DFT results

Task: estimate the HSE result for Al<sub>0.75</sub>Sc<sub>0.25</sub>N (wurtzite), La content 12.5% of cation sites (unstressed, disorder represented by a single Al<sub>30</sub>Sc<sub>12</sub>La<sub>6</sub>N<sub>48</sub> quasirandom cell).
Answer: longitudinal sound speed along c at open circuit 7.96 km/s

Task: estimate the DFT-LDA result for wz-GaN:Mg,Zr with 16.7% Mg and 16.7% Zr as percentages of all cation sites ((0001) film, in-plane biaxial strain +2%, a single quasi-random Ga<sub>32</sub>Mg<sub>8</sub>Zr<sub>8</sub>N<sub>48</sub> configuration) (remark: not checked against measurements).
Answer: longitudinal sound speed along c at open circuit 6.76 km/s

Task: estimate the GGA-PBEsol result for wz-AlN:Zn,Ta with 16.7% Zn and 8.33% Ta as percentages of all cation sites (unstressed, disorder represented by a single Al<sub>36</sub>Zn<sub>8</sub>Ta<sub>4</sub>N<sub>48</sub> quasirandom cell).
Answer: longitudinal sound speed along c at open circuit 8.45 km/s

Q: What does GGA-PBEsol give for wz-AlN:Zn,Hf with 8.33% Zn and 8.33% Hf as percentages of all cation sites ((0001) film, in-plane biaxial strain +3%, a single quasi-random Al<sub>40</sub>Zn<sub>4</sub>Hf<sub>4</sub>N<sub>48</sub> configuration) (remark: not checked against measurements)?
A: The longitudinal sound speed along c at open circuit is 8.08 km/s.

Q: What does DFT-LDA give for AlN (wurtzite), Lu content 33.3% of cation sites ((0001) film, in-plane biaxial strain -3%, a single quasi-random Al<sub>32</sub>Lu<sub>16</sub>N<sub>48</sub> configuration) (remark: not checked against measurements)?
A: The longitudinal sound speed along c at open circuit is 6.86 km/s.

Q: What does DFT-LDA give for wurtzite GaN with Li on 4.17% of the cation sites and Nb on 4.17% of the cation sites (stress-free, one quasi-random Ga44Li2Nb2N48 cell) (remark: not checked against measurements)?
A: The longitudinal sound speed along c at open circuit is 7.78 km/s.

Q: What does r²SCAN+rVV10 give for Al<sub>0.75</sub>Sc<sub>0.25</sub>N (wurtzite), La content 16.7% of cation sites ((0001) film, in-plane biaxial strain +3%, a single quasi-random Al<sub>28</sub>Sc<sub>12</sub>La<sub>8</sub>N<sub>48</sub> configuration) (remark: not checked against measurements)?
A: The longitudinal sound speed along c at open circuit is 7.34 km/s.

Q: What does GGA-PBEsol give for B4 GaN with 2.08% cation deficiency and 2.08% nitrogen deficiency in the form of charge-compensating vacancies (supercell of Ga<sub>47</sub>N<sub>47</sub>, σ<sub>ij</sub> = 0 for all components) (remark: not checked against measurements; the gap is narrow, which makes responses unsure)?
A: The longitudinal sound speed along c at open circuit is 7.65 km/s.

Q: What does HSE give for wurtzite Al0.67Sc0.33N with Zn on 8.33% of the cation sites and Hf on 8.33% of the cation sites (stress-free, one quasi-random Al24Sc16Hf4Zn4N48 cell)?
A: The longitudinal sound speed along c at open circuit is 7.32 km/s.

Q: What does r²SCAN+rVV10 give for wurtzite ZnO with Mg on 66.7% of the cation sites ((0001) film at +1% biaxial strain, one quasi-random Mg32Zn16O48 cell) (remark: not checked against measurements)?
A: The longitudinal sound speed along c at open circuit is 7.04 km/s.

Q: What does GGA-PBEsol give for GaN (wurtzite), Gd content 8.33% of cation sites ((0001) film, in-plane biaxial strain -1%, a single quasi-random Ga<sub>44</sub>Gd<sub>4</sub>N<sub>48</sub> configuration) (remark: not checked against measurements)?
A: The longitudinal sound speed along c at open circuit is 7.25 km/s.

Task: estimate the r²SCAN+rVV10 result for wurtzite-structure Al<sub>0.75</sub>Sc<sub>0.25</sub>N with 12.5% cation-site occupancy by germanium and 4.17% charge-compensating metal-site vacancies (unstressed, disorder represented by a single Al<sub>28</sub>Sc<sub>12</sub>Ge<sub>6</sub>N<sub>48</sub> quasirandom cell).
Answer: longitudinal sound speed along c at open circuit 8.69 km/s

Q: What does r²SCAN give for wz-GaN:Zn,Zr with 8.33% Zn and 8.33% Zr as percentages of all cation sites ((0001) film, in-plane biaxial strain -2%, a single quasi-random Ga<sub>40</sub>Zn<sub>4</sub>Zr<sub>4</sub>N<sub>48</sub> configuration) (remark: not checked against measurements)?
A: The longitudinal sound speed along c at open circuit is 7.80 km/s.

Task: estimate the HSE result for Al<sub>0.75</sub>Sc<sub>0.25</sub>N (wurtzite), Ga content 8.33% of cation sites (unstressed, disorder represented by a single Al<sub>32</sub>Sc<sub>12</sub>Ga<sub>4</sub>N<sub>48</sub> quasirandom cell).
Answer: longitudinal sound speed along c at open circuit 9.09 km/s

Q: What does DFT-LDA give for wz-AlN:Sr,Zr with 12.5% Sr and 12.5% Zr as percentages of all cation sites (unstressed, disorder represented by a single Al<sub>36</sub>Sr<sub>6</sub>Zr<sub>6</sub>N<sub>48</sub> quasirandom cell)?
A: The longitudinal sound speed along c at open circuit is 8.22 km/s.

Q: What does r²SCAN give for wurtzite GaN with La on 8.33% of the cation sites ((0001) film at -2% biaxial strain, one quasi-random Ga44La4N48 cell) (remark: not checked against measurements)?
A: The longitudinal sound speed along c at open circuit is 7.58 km/s.

Task: estimate the r²SCAN+rVV10 result for GaN (wurtzite), La content 33.3% of cation sites ((0001) film, in-plane biaxial strain +1%, a single quasi-random Ga<sub>32</sub>La<sub>16</sub>N<sub>48</sub> configuration) (remark: not checked against measurements).
Answer: longitudinal sound speed along c at open circuit 5.77 km/s

Q: What does r²SCAN+rVV10 give for AlN (wurtzite), Ga content 50% of cation sites (unstressed, disorder represented by a single Al<sub>24</sub>Ga<sub>24</sub>N<sub>48</sub> quasirandom cell)?
A: The longitudinal sound speed along c at open circuit is 9.35 km/s.

Task: estimate the r²SCAN result for Zn,O-codoped wurtzite GaN with 2.08% of the cation sites occupied by Zn and 2.08% of the anion sites by O (unstressed, disorder represented by a single Ga<sub>47</sub>ZnN<sub>47</sub>O quasirandom cell) (remark: not checked against measurements).
Answer: longitudinal sound speed along c at open circuit 8.09 km/s

Task: estimate the DFT-LDA result for wurtzite GaN with Zn on 16.7% of the cation sites and Si on 16.7% of the cation sites ((0001) film at +2% biaxial strain, one quasi-random Ga32Zn8Si8N48 cell) (remark: not checked against measurements).
Answer: longitudinal sound speed along c at open circuit 8.07 km/s

Q: What does r²SCAN+rVV10 give for wz-GaN:Mg,Hf with 16.7% Mg and 16.7% Hf as percentages of all cation sites ((0001) film, in-plane biaxial strain +2%, a single quasi-random Ga<sub>32</sub>Mg<sub>8</sub>Hf<sub>8</sub>N<sub>48</sub> configuration) (remark: not checked against measurements)?
A: The longitudinal sound speed along c at open circuit is 6.30 km/s.

Task: estimate the r²SCAN+rVV10 result for wz-GaN:Sr,Hf with 12.5% Sr and 12.5% Hf as percentages of all cation sites (unstressed, disorder represented by a single Ga<sub>36</sub>Sr<sub>6</sub>Hf<sub>6</sub>N<sub>48</sub> quasirandom cell) (remark: not checked against measurements).
Answer: longitudinal sound speed along c at open circuit 6.41 km/s

Q: What does DFT-LDA give for wurtzite AlN with Ca on 16.7% of the cation sites and Si on 16.7% of the cation sites ((0001) film at -3% biaxial strain, one quasi-random Al32Ca8Si8N48 cell) (remark: not checked against measurements)?
A: The longitudinal sound speed along c at open circuit is 10.18 km/s.

Task: estimate the r²SCAN+rVV10 result for wz-GaN:Be,Sn with 12.5% Be and 12.5% Sn as percentages of all cation sites (unstressed, disorder represented by a single Ga<sub>36</sub>Be<sub>6</sub>Sn<sub>6</sub>N<sub>48</sub> quasirandom cell) (remark: not checked against measurements).
Answer: longitudinal sound speed along c at open circuit 7.84 km/s

Q: What does r²SCAN give for wurtzite ZnO with Be on 25% of the cation sites ((0001) film at +2% biaxial strain, one quasi-random Zn36Be12O48 cell) (remark: not checked against measurements)?
A: The longitudinal sound speed along c at open circuit is 6.75 km/s.

Task: estimate the r²SCAN+rVV10 result for wz-Al<sub>0.75</sub>Sc<sub>0.25</sub>N:Zn,Zr with 2.08% Zn and 2.08% Zr as percentages of all cation sites (unstressed, disorder represented by a single Al<sub>34</sub>Sc<sub>12</sub>ZrZnN<sub>48</sub> quasirandom cell).
Answer: longitudinal sound speed along c at open circuit 9.14 km/s

Task: estimate the r²SCAN result for wurtzite-structure AlN with 6.25% cation-site occupancy by zirconium and 2.08% charge-compensating metal-site vacancies ((0001) film, in-plane biaxial strain -2%, a single quasi-random Al<sub>44</sub>Zr<sub>3</sub>N<sub>48</sub> configuration) (remark: not checked against measurements).
Answer: longitudinal sound speed along c at open circuit 10.47 km/s

Task: estimate the r²SCAN result for wz-AlN:Mg,Ti with 25% Mg and 25% Ti as percentages of all cation sites (unstressed, disorder represented by a single Al<sub>24</sub>Mg<sub>12</sub>Ti<sub>12</sub>N<sub>48</sub> quasirandom cell).
Answer: longitudinal sound speed along c at open circuit 8.66 km/s

Task: estimate the DFT-LDA result for wz-AlN:Mg,Hf with 8.33% Mg and 8.33% Hf as percentages of all cation sites ((0001) film, in-plane biaxial strain +3%, a single quasi-random Al<sub>40</sub>Mg<sub>4</sub>Hf<sub>4</sub>N<sub>48</sub> configuration) (remark: not checked against measurements).
Answer: longitudinal sound speed along c at open circuit 8.28 km/s

Task: estimate the r²SCAN+rVV10 result for P6_3mc ZnO ((0001) layer biaxially strained by -2%) (remark: not checked against measurements).
Answer: longitudinal sound speed along c at open circuit 6.92 km/s